DFT results

clean Ru(0001), reaction Ru(EtCp)2 → C14H17Ru* + H* (by C-H scission; Ru(EtCp)2 = bis(ethylcyclopentadienyl)ruthenium) at a full inhibitor layer of benzenethiol (bound by PhSH → C6H5* + S* + ½ H2; 1.9 per nm²), less one molecule per cell,, 1.57 nm² periodic slab model / rev-vdW-DF2//r²SCAN+rVV10 (remark: not checked against measurements; no path to this product was searched; the inhibitors move aside, over an unknown barrier) / ΔE$_{r}$ for forming the adsorbed products from the non-interacting reactants -1.53 eV
the reaction ring-C6* → chain-C6* on Mo(321), chain-C6: a chain of bare carbon atoms, ring-C6: a ring of bare carbon atoms / RPBE//rev-vdW-DF2 (remark: not checked against measurements) / reaction energy E$_{rxn}$, non-interacting separate adsorbates -1.52 eV
Si(111) with one Cl on each top Si atom, etch step F(g) → F (on its neighbour Si), with the surface's Si-Si parted (the first reaction of F• near the Si-Si back bond of (*Si)2SiCl2; once the site has reacted with 1 Cl2), in-plane supercell area: 1.15 nm2 / RPBE//r²SCAN+rVV10 (remark: not checked against measurements; an adsorbed atom starts beneath the surface; includes the strain of a crowded layer) / reaction energy ΔE$_{r}$ from the isolated reactants to the product -3.27 eV
amorphous SiO$_{2}$ functionalized with Si-CH$_{3}$ at 4.1 groups per nm², etch step (*O)3Si(CH3) + H2O(g) → (*O)2Si(CH3)(OH) + *OH (H2O breaking the Si-O back bond), initial d(Si-O) = 1.62, 1.64, 1.67 Å and d(Si-C) = 1.85 Å at the reacting Si, 1.62 Å bond broken, cell area 1.45 nm² / HSE06-D3(BJ)//r²SCAN+rVV10 with a CCSD(T) cluster correction (remark: not checked against measurements; may include the release of crowding strain; one patch of a glass that a learned potential made; one site of one small amorphous model) / energy of the product state with respect to the non-interacting reactants 0.37 eV